{"formula": "HfTi3C2N2", "sg": "P4mm", "case": "(110) surface, 6.5 Å film", "xc": "r2SCAN+SOC", "near-Fermi-level density of states (DOS, window half-width ≈ 0.2 eV) [states/eV per atom]": 0.287}
{"formula": "Fe2Ga3", "sg": "No. 164", "case": "(0001) slab, 9.8 Å film", "xc": "HSE", "near-Fermi-level density of states (DOS, window half-width ≈ 0.2 eV) [states/eV per atom]": 0.326, "degree of spin polarisation around E_F [%]": -16.22, "maximum local spin moment [μ_B]": 3.077}
{"formula": "Ta4RhCo", "sg": "No. 124", "case": "(101) slab, 7.8 Å film", "xc": "optPBE-vdW", "near-Fermi-level density of states (DOS, window half-width ≈ 0.2 eV) [states/eV per atom]": 1.077}
{"formula": "CrCu8", "sg": "No. 139", "case": "(001) slab, 7.3 Å film", "xc": "GGA-PBEsol", "near-Fermi-level density of states (DOS, window half-width ≈ 0.2 eV) [states/eV per atom]": 0.419, "degree of spin polarisation around E_F [%]": -2.31, "maximum local spin moment [μ_B]": 3.687}
{"formula": "HfTi2MoN4", "sg": "No. 164", "case": "(11-20) slab, 7.3 Å film", "xc": "r²SCAN", "near-Fermi-level density of states (DOS, window half-width ≈ 0.2 eV) [states/eV per atom]": 0.457}
{"formula": "KMnTe2", "sg": "No. 119", "case": "(100) slab, 10.7 Å film", "xc": "GGA-PBEsol", "near-Fermi-level density of states (DOS, window half-width ≈ 0.2 eV) [states/eV per atom]": 0.405, "degree of spin polarisation around E_F [%]": 60.26, "maximum local spin moment [μ_B]": 3.885}
{"formula": "Al2Cu", "case": "slab model of the (010) surface, about 8 Å thick ({110} on the underlying cubic axes)", "xc": "GGA-PBEsol", "remark": "doubtful", "near-Fermi-level density of states (DOS, window half-width ≈ 0.2 eV) [states/eV per atom]": 0.304}
{"formula": "CoCu2Al4", "case": "slab model of the (100) surface, about 12 Å thick (on the ordered crystal's own axes), with Sn for the outermost Al", "xc": "HSEsol", "near-Fermi-level density of states (DOS, window half-width ≈ 0.2 eV) [states/eV per atom]": 0.383}
{"formula": "L12 TaRh3", "sg": "Pm-3m", "case": "(111) surface, 11.1 Å film", "xc": "GGA-PBEsol", "near-Fermi-level density of states (DOS, window half-width ≈ 0.2 eV) [states/eV per atom]": 0.824}
{"formula": "LaCo2As2", "sg": "No. 139", "case": "(101) slab, 3.7 Å film", "xc": "optB86b-vdW", "near-Fermi-level density of states (DOS, window half-width ≈ 0.2 eV) [states/eV per atom]": 0.941, "degree of spin polarisation around E_F [%]": -66.25, "maximum local spin moment [μ_B]": 0.414}
{"formula": "ordered Hf0.25Ti0.75Si", "sg": "No. 26", "case": "(110) slab, 8.3 Å film", "xc": "HSE", "near-Fermi-level density of states (DOS, window half-width ≈ 0.2 eV) [states/eV per atom]": 0.428}
{"formula": "Zr3Ti2Ag", "sg": "No. 123", "case": "(110) slab, 10.8 Å film", "xc": "r2SCAN+SOC", "near-Fermi-level density of states (DOS, window half-width ≈ 0.2 eV) [states/eV per atom]": 1.320}
{"formula": "Ca4Pd2N", "sg": "No. 139", "xc": "HSE03", "near-Fermi-level density of states (DOS, window half-width ≈ 0.2 eV) [states/eV per atom]": 0.425}
{"formula": "MgYRh4Sb2", "sg": "No. 166", "case": "(11-20) slab, 11.1 Å film", "xc": "HSEsol", "near-Fermi-level density of states (DOS, window half-width ≈ 0.2 eV) [states/eV per atom]": 0.414}
{"formula": "Y2ScTe2", "sg": "P4/mbm", "xc": "r²SCAN", "near-Fermi-level density of states (DOS, window half-width ≈ 0.2 eV) [states/eV per atom]": 0.813}
{"formula": "Lu2Ni2In", "case": "(100) film, about 7 Å thick, with Y for the outermost Lu", "xc": "HSE", "near-Fermi-level density of states (DOS, window half-width ≈ 0.2 eV) [states/eV per atom]": 0.499}
{"formula": "BaPt3", "sg": "R-3m", "case": "(10-10) surface, 6.6 Å film", "xc": "r²SCAN", "near-Fermi-level density of states (DOS, window half-width ≈ 0.2 eV) [states/eV per atom]": 0.621}
{"formula": "Zr2Pt2Ga", "sg": "No. 15", "case": "(010) slab, 5.6 Å film", "xc": "GGA-PBEsol", "near-Fermi-level density of states (DOS, window half-width ≈ 0.2 eV) [states/eV per atom]": 0.836}
{"formula": "Zr3In", "case": "slab model of the (0001) surface, about 10 Å thick", "xc": "HSE", "near-Fermi-level density of states (DOS, window half-width ≈ 0.2 eV) [states/eV per atom]": 1.187}
{"formula": "BaCa2Mg", "sg": "P4mm", "xc": "HSE", "near-Fermi-level density of states (DOS, window half-width ≈ 0.2 eV) [states/eV per atom]": 0.922, "average band velocity magnitude at E_F [10⁵ m/s]": 3.305}
{"formula": "SrZn2InGa", "sg": "No. 44", "case": "(010) slab, 8.7 Å film", "xc": "HSE", "near-Fermi-level density of states (DOS, window half-width ≈ 0.2 eV) [states/eV per atom]": 0.377}
{"formula": "IrAlO4", "sg": "No. 65", "case": "(100) slab, 12.4 Å film", "xc": "GGA-PBEsol", "near-Fermi-level density of states (DOS, window half-width ≈ 0.2 eV) [states/eV per atom]": 0.483}
{"formula": "SrSc4Ni5", "sg": "No. 123", "xc": "HSE", "near-Fermi-level density of states (DOS, window half-width ≈ 0.2 eV) [states/eV per atom]": 0.480}
{"formula": "HfTiMoNi", "sg": "No. 99", "case": "(110) slab, 9.0 Å film", "xc": "HSE", "near-Fermi-level density of states (DOS, window half-width ≈ 0.2 eV) [states/eV per atom]": 0.672}